DFT results

Ca2VGeO6 (P4/mmm) by DFT (PBEsol) => net magnetic moment 0.08 μB/atom
ScBN2 (P3m1), with the lattice vectors of AlBN2 by PET-OMAD-S (machine-learned potential) => elastic constant C11 263.9 GPa, elastic constant C12 284.4 GPa, elastic constant C13 355.2 GPa, elastic constant C33 599.7 GPa, elastic constant C44 -610.3 GPa
HfSiO4 (Cmmm) by GW (G0W0@PBE) => calculated smallest direct gap 3.669 eV
CuAu2 (P-3m1), (0001)-plane biaxial strain: +0.75% by DFT (PBE) => density of states within about 0.2 eV of the Fermi level 0.292 states/eV per atom, mean Fermi velocity 11.24 10⁵ m/s, energy relative to the unstrained cell 0.750 meV/atom
ordered FeSe0.75Te0.25 (Pmm2), (001)-plane biaxial strain: +1% by DFT (PBEsol) => density of states at the Fermi level 1.030 states/eV per atom, largest spin moment on one atom 1.975 μB, mean in-plane stress, positive in tension 1.470 GPa
AlV4C3 MAX phase (P63/mmc), (0001) in-plane biaxial strain of +4.5%, no out-of-plane cell relaxation by CHGNet 0.3.0 (machine-learned potential) => energy relative to the unstrained cell 54.13 meV/atom, mean in-plane stress, positive in tension 17.07 GPa
Bi2NaRbO4 (C2) by SevenNet-0+D3(BJ) (machine-learned potential) (remark: doubtful: it relaxed to a cell whose proportions differ from the given one's by over 8%) => volume 19.1 Å³/atom
ordered Sb2Se0.5Te2.5 (C2/m) by PET-MAD-S 1.6+D3(BJ) (machine-learned potential) (remark: without LO-TO splitting) => highest zone-center phonon frequency 182 cm-1
HfSSe (P2/m) by PBE+D3(BJ) => formation energy -1.51 eV/atom
NbMnB2 (Amm2), spins ferromagnetic by DFT (PBEsol) => calculated band gap 0.00 eV
AlAgOSe (R3m) by SevenNet-0 (machine-learned potential) => bulk modulus 54 GPa
Y2GeSiO7 (C2/m), C2/m order with 100% unlike pairs by DFT (PBEsol) => density 4.372 g/cm³, mean distance to the nearest neighbour 1.788 Å, lattice constant a 10.68 Å, lattice constant b 9.045 Å, lattice constant c 6.919 Å, β of the conventional cell 117.4 °
TaCuS3 (Pnma), (001)-plane biaxial strain: +1.2% by DFT (PBEsol) => longest distance from S to its first shell of neighbours 2.675 Å, strain normal to the (001) plane -0.885 %
HgPbSeTe (P63mc) by PET-OMAD-S+D3(BJ) (machine-learned potential) => formation energy -0.03 eV/atom
Cd5Zn2SSe6 (R3m), +4.5% biaxial strain in the (10-10) plane by MACE-MPA-0 (machine-learned potential) => volume 29.0 Å³/atom
AlCuRbN2 (P-4m2), (001) in-plane biaxial strain of +1.5%, no out-of-plane cell relaxation by DFT-LDA => density of states within about 0.2 eV of the Fermi level 0.603 states/eV per atom
Pt3ZrSi4 (Pm), (001)-plane biaxial strain: -1.5% by SevenNet-l3i5 (machine-learned potential) => energy relative to the unstrained cell 3.342 meV/atom, mean in-plane stress, positive in tension -2.212 GPa
RuMoN2 (P3m1), under an applied pressure of 15 GPa by r2SCAN meta-GGA => density of states within about 0.2 eV of the Fermi level 0.627 states/eV per atom
B2 MnNi, (001)-plane biaxial strain: +2% by MEAM (force field) => lowest optical phonon at the zone centre (negative if imaginary) 294.3 cm⁻¹
TiMgO3 (R-3), with the lattice vectors of MnTiO3 by PBEsol+U => calculated smallest direct gap 3.799 eV; vs expt.: unstrained TiMgO3 (R-3): band gap = 3.7 eV (298 K)
Mo3S4Se2, freestanding sheet, in-plane strain: -0.5%, biaxial by HSE06@PBE => calculated band gap 2.35 eV
TiSiO4 (P2), -1.6% uniaxial strain parallel to [010] by DFT (PBEsol) => lattice constant a 5.817 Å, lattice constant b 5.245 Å, lattice constant c 9.264 Å, density 2.466 g/cm³, mean distance to the nearest neighbour 1.677 Å, shortest distance from O to its first shell of neighbours 1.626 Å
Hf2BiKO6 (Amm2), (100)-plane biaxial strain: -1.5% by DFT (PBEsol) => lattice constant a 8.299 Å, lattice constant b 5.663 Å, lattice constant c 5.801 Å, density 8.541 g/cm³, mean distance to the nearest neighbour 2.118 Å, shortest distance from Hf to its first shell of neighbours 2.002 Å
Ti2ZrHfO8 (Pm), (001)-plane biaxial strain: +0.8% by DFT (PBE) (remark: doubtful) => hole mass (harmonic mean over directions) 2.671 m_e
Bi4SeS5 (P21/m) by vdW-DF-cx (remark: doubtful) => hole mass (harmonic mean over directions) 0.652 m_e
PaCl4 (I41/amd), on the lattice of PaBr4 by DFT (PBEsol) => largest spin moment on one atom 0.918 μB
Ta3Hf2C5 (C2/m) by DFT (PBE) => formation energy -0.81 eV/atom
Al4In4As7Sb (Pm), (001) in-plane biaxial strain of +1%, no out-of-plane cell relaxation by mBJ => calculated smallest direct gap 0.966 eV
Ti3NiCu2S8 (R-3m), (0001)-plane biaxial strain: -1.6% by DFT-LDA => density of states within about 0.4 eV of the Fermi level 0.481 states/eV per atom, largest spin moment on one atom 0.001 μB
Nb3Ti3C4 (P3m1) by DFT-LDA => density of states within about 0.2 eV of the Fermi level 0.617 states/eV per atom
IrTiO3 (R3c) by BLYP => density of states within about 0.2 eV of the Fermi level 0.650 states/eV per atom, spin polarisation near the Fermi level 68.24 %, largest spin moment on one atom 0.408 μB
ordered W0.5Mo1.5N (Imm2) by DFT (PBEsol) => volume 12.0 Å³/atom